formula & space group & system & theory & remark & result \\
\hline
cuprite red copper oxide & - & Mg$_\text{Cu}$ defect, in its lowest form at each charge & HSE & the supercell may bias an open shell's anisotropy; not checked against measurements & transition level above the valence band top at a hydrostatic volume change of -1.5% (+1/0) 1.552 eV; transition level above the valence band top at a hydrostatic volume change of +1.5% (+1/0) 1.514 eV; transition level above the valence band top at -2% biaxial strain in the (001) plane in the most favourable orientation (+1/0) 1.474 eV; transition level above the valence band top at +2% biaxial strain in the (001) plane in the most favourable orientation (+1/0) 1.416 eV; transition level above the valence band top at -1% strain under uniaxial stress along [110] in the most favourable orientation (+1/0) 1.517 eV; transition level above the valence band top at +1% strain under uniaxial stress along [110] in the most favourable orientation (+1/0) 1.507 eV \\
CaZn2 & Imma & r2SCAN structure, axes a < b < c & PBEsol + Boltzmann transport with a constant mean free path & the same calculation in r2SCAN missed its lab check; the mean Hall coefficient's sign depends on the scattering that is assumed & ordinary weak-field Hall coefficient at 295 K (negative if electron-like) (field along a) -1.93 ×10⁻¹⁰ m³/C; ordinary weak-field Hall coefficient at 295 K (negative if electron-like) (field along b) -0.559 ×10⁻¹⁰ m³/C; ordinary weak-field Hall coefficient at 295 K (negative if electron-like) (field along c) 1.52 ×10⁻¹⁰ m³/C; ordinary weak-field Hall coefficient at 295 K (negative if electron-like) (averaged over directions) -0.322 ×10⁻¹⁰ m³/C \\
D8m pentamolybdenum trisilicide & - & r2SCAN structure & LAK + Boltzmann transport with a constant mean free path & the same calculation in r2SCAN missed its lab check & ordinary weak-field Hall coefficient at 295 K (negative if electron-like) (field along a) -2.23 ×10⁻¹⁰ m³/C; ordinary weak-field Hall coefficient at 295 K (negative if electron-like) (field along c) 1.58 ×10⁻¹⁰ m³/C; ordinary weak-field Hall coefficient at 295 K (negative if electron-like) (averaged over directions) -0.962 ×10⁻¹⁰ m³/C \\
a-Si$_{3}$N$_{4}$ slab terminated by NH$_{2}$ (4.3 nm⁻²) and NH (4.3 nm⁻²) & - & reaction [C4H10N]H* + HfCp(NMe2)3 → [C4H10N]Hf(C5H5)(NMe2)2* + HNMe2 (HfCp(NMe2)3 = (cyclopentadienyl)tris(dimethylamido)hafnium) at a full inhibitor layer of butylamine (bound by BuNH2 → C4H11N*; 1.7 per nm²), 1.16 nm² cell, gas at 10 Pa & transition-state theory on ωB97M-V//r2SCAN+rVV10 & not checked against measurements; a product has no bond to the surface, and might desorb; an unconfirmed saddle; its edge-sharing tetrahedra may be unusually reactive; one patch of a glass that a learned potential made; other bonds change too; the slab has a lower form; with estimated vibrations & log10 of the reverse rate constant in s⁻¹ (250 °C) 7.8 \\
AlN (wurtzite), Y content 16.7% of cation sites & - & (0001) film at -3% biaxial strain, one quasi-random Al40Y8N48 cell, single domain & GGA-PBEsol & the same calculation in r2SCAN+rVV10 missed its lab check & piezoelectric constant d33,f of a clamped film (along its normal) 3.68 pm/V \\
an extra In atom in amorphous SiOₓ with x = 1.5 & - & charge +3, mean over cells' lowest sites & r²SCAN & the glass is a bond-switching model; charge or spin leaves the guest in some cells & net spin moment 0 μB \\
amorphous In-Ga-Zn oxide (In:Ga:Zn = 10:1:1) & - & O atom (bonded to 3 In and 1 Ga at 1.99 to 2.58 Å), defect-free, quenched sample 3 & LAK on r2SCAN geometries & such values missed their lab check; a learned potential made the glass & quadrupole coupling C_Q of ¹⁷O 2.42 MHz \\
formation of the [NbO(H$_{3}$SiO$_{4}$)(OH)$_{3}$(H$_{2}$O)]⁻ anion by H⁺ release from aqueous [NbO(H$_{3}$SiO$_{4}$)(OH)$_{2}$(H$_{2}$O)$_{2}$] & - & ligand, in any protonation state: silicate & LC-ωPBE-D3(BJ)/SMD//B3LYP-D4 with no outer waters and a literature proton hydration energy & the same calculation in ωB97M-V/SMD missed its lab check; the method's mean absolute error on like measurements is 4.1 log units & pKa at 25 °C 7.2 \\
a-InGaO (In:Ga = 3:1) & - & O atom (bonded to 3 In; to 4 In without the defect; 2.96 Å from the defect) at interstitial H (charge -1; as H on metal; nearest metals In at 1.8 Å, In at 2.0 Å, Ga at 2.4 Å, In at 2.9 Å and In at 3.5 Å) & r²SCAN & not checked against measurements; a learned potential made the glass; usually not the lowest form at this charge; includes a lasting rearrangement of the glass; without the cell's charged background, about 0.2 eV higher per unit of positive charge; with the core hole its sign may differ & initial-state O 1s binding-energy shift (relative to its element's mean in the defect-free film) -0.37 eV; initial-state O 1s binding-energy shift (relative to the same atom without the defect) -0.07 eV \\
monoclinic HfO2 & P21/c & Sn on Hf's site, in its lowest form at each charge & r²SCAN & not checked against measurements & lowest principal value of the elastic dipole (positive if it expands the crystal) (charge -2, Fermi level at the valence band top) 15.5 eV; middle principal value of the elastic dipole (positive if it expands the crystal) (charge -2, Fermi level at the valence band top) 17.1 eV; highest principal value of the elastic dipole (positive if it expands the crystal) (charge -2, Fermi level at the valence band top) 25.9 eV \\
zincite (zinc monoxide) & - & H$_\text{i}$-V$_\text{Zn}$ complex, charge +1, spin 1, about Cs symmetry, nucleus: H with 1 O at 0.98 Å, part of the defect, 2.81 Å from the atom with the most spin & HSE & - & isotropic ¹H hyperfine coupling a 0.10 MHz; axial ¹H hyperfine coupling b (A∥ = a + 2b) -1.45 MHz; net spin on the atom (in its Voronoi cell) 0.001 electrons \\
amorphous TiO2 with 4.1 OH per nm² & - & Hf(NO3)4 adsorbed, 1.46 nm² cell & rev-vdW-DF2//r2SCAN+rVV10 & not checked against measurements; one patch of a glass that a learned potential made & molecular adsorption energy (negative if bound) -1.43 eV \\
Mn substituting for Sc at the Σ5 (310)[001] symmetric tilt grain boundary in L12 Al3Sc & - & 0.95 solute atoms per nm² & LDA & - & magnetic moment of the Mn solute 2.71 μB \\
elemental silicon-I & - & O$_\text{i}$-Te$_\text{Si}$ complex, charge +2, atom: Si with 1 O at 1.60 Å, 2 Si at 2.31 Å and 1 Te at 2.62 Å, 1.6 Å from the defect & PBEsol ΔSCF on r2SCAN geometries & such values missed their lab check; one k-point can split like atoms by about 0.3 eV; the frozen core may make Si's shifts 10 to 20% too large; less sure, as charge may have moved towards the hole & core-level Si 2p binding-energy shift (relative to the perfect crystal) 1.72 eV \\
H_i near the a-HfO$_{2}$/a-InGaZnO$_{4}$ interface & - & 3.7 Å into the amorphous HfO2 from interface 2, bonded to 1 O at charge +1, bonded to 2 Hf at charge -1 & HSE & one site in one model; one charge is only metastable; its depth differs with its charge; this method missed its lab check; includes rebonding & mass-weighted displacement ΔQ between the charge states (+1/-1) 8.3 amu^½ Å \\
Ru(0001) surface with a 1/4 ML p(2×2) oxygen adlayer in hcp hollow sites & - & C atom (bonded to 2 H, and to 3 Ru of the surface) of intact adsorbed CH2, coverage 0.99 per nm² & r2SCAN ΔSCF on r2SCAN+rVV10 geometries & not checked against measurements & core-level C 1s binding-energy shift (relative to C bonded to 4 H in gaseous CH4, after adding the adsorbate-free surface's work function) -2.17 eV; initial-state part of the C 1s shift (relative to C bonded to 4 H in gaseous CH4, after adding the adsorbate-free surface's work function) 2.68 eV; final-state (screening) part of the C 1s shift (relative to C bonded to 4 H in gaseous CH4, after adding the adsorbate-free surface's work function) -4.85 eV \\
amorphous In-Ga oxide (In:Ga = 1:5) & - & O atom (bonded to 3 Ga; 3.64 Å from the defect) at interstitial H (charge +1; as a hydroxyl; nearest metals Ga at 2.4 Å, Ga at 2.5 Å, In at 2.7 Å, Ga at 2.8 Å and Ga at 3.0 Å) & r²SCAN & not checked against measurements; a learned potential made the glass; without the cell's charged background, about 0.2 eV higher per unit of positive charge; with the core hole its sign may differ & initial-state O 1s binding-energy shift (relative to its element's mean in the defect-free film) 0.42 eV; initial-state O 1s binding-energy shift (relative to the same atom without the defect) 0.09 eV \\
gas-phase reaction Si(allyl)(OMe)3 → Si(OMe)3 + allyl & - & - & PBE0-D3(BJ) & - & shortest Si-C distance to the leaving ligand in the reactant 1.864 Å; longest Si-C distance to the leaving ligand in the reactant 3.747 Å; total Wiberg-Mayer bond order to the leaving ligand 0.81; relaxed force constant of the bond that breaks 287 N/m; Bader charge on the leaving ligand in the reactant -0.70 e; electronic dissociation energy to unrelaxed fragments 401 kJ/mol \\
oxygen interstitial in a-InGaZnO$_{4}$ & - & at a site where it rests at charge 0 as a peroxide ion, with O bonded to Zn at 1.97 Å, Zn at 2.02 Å, In at 2.52 Å, and O bonded to Ga at 1.92 Å, In at 2.23 Å, Fermi level at the conduction band minimum, against ½O2 & DD-PBE0 & a learned potential made the glass; not checked against measurements, and a related check on crystals missed; one site in one model & formation energy (charge 0) 0.92 eV; formation energy (charge -2) -1.51 eV \\
gamma-indium(II) selenide & - & Al$_\text{i}$ defect & HSE & the guest may have taken a host atom's site & distance from the Al atom to its nearest neighbour, Se (charge +1) 2.41 Å \\
N on O's site in a stack of monoclinic HfO2(010) between TiN(001) electrodes & - & 7.0 Å from the electrode's outer plane at interface 1, in the monoclinic HfO2, at a site bonded to 3 Hf, 9.4×10¹³ per cm² & HSE & one site in one model & charge state at the electrode's Fermi level -1 e; number of Bader electrons that the electrode gains from the defect -0.54; length of the N atom's shortest bond, to Hf 2.08 Å; Bader charge of the N atom -1.78 e \\
vitreous AlN & - & one N2 molecule, at one cell's lowest site, centred 1.93 Å from the nearest atom of the undisturbed glass, closest contact N to Al 2.11 Å & r2SCAN+rVV10 & not checked against measurements; a learned potential made the glass; bonds of the glass change; for the intact gas, which may also react with the glass; the gas is partly an ion, which semilocal DFT favours & solution energy (from the free gas, negative if bound) 1.77 eV; zero-point correction to the solution energy 0.08 eV \\
bare C54-TiSi2(001) & - & HfCl4 adsorbed on a full inhibitor layer of acetic acid (bound by AcOH → C2H3O2* + H*; 3.2 per nm²), 1.57 nm² cell & transition-state theory on r2SCAN+rVV10 & not checked against measurements; the slab has a lower form; with estimated vibrations & Arrhenius activation energy of molecular desorption (250 °C) 1.57 eV; log10 of the prefactor of molecular desorption in s⁻¹ (250 °C) 17.6; log10 of the rate constant of molecular desorption in s⁻¹ (150 °C) -1.1; log10 of the rate constant of molecular desorption in s⁻¹ (250 °C) 2.5; log10 of the rate constant of molecular desorption in s⁻¹ (350 °C) 4.9 \\
fluorine–potassium neutral-atom pair in isolation & - & lowest electronic state found, relative to the separate atoms & scalar-relativistic LDA & not checked against measurements & interaction energy (0.125 Å apart) 8759.3 eV; interaction energy (0.15 Å apart) 6445.6 eV; interaction energy (0.2 Å apart) 3778.1 eV; interaction energy (0.25 Å apart) 2368.4 eV; interaction energy (0.3 Å apart) 1572.3 eV; interaction energy (0.35 Å apart) 1100.3 eV \\